Calculated properties

Q: What does RPBE at r²SCAN's lattice give for C<sub>Si</sub>-V<sub>N</sub> in β-Si<sub>3</sub>N<sub>4</sub> in P6<sub>3</sub>/m (charge +1, Cs symmetry, local vibrational mode: the highest of 2, mainly a stretch of N-C)?
A: The mode frequency (harmonic) is 1287 cm⁻¹.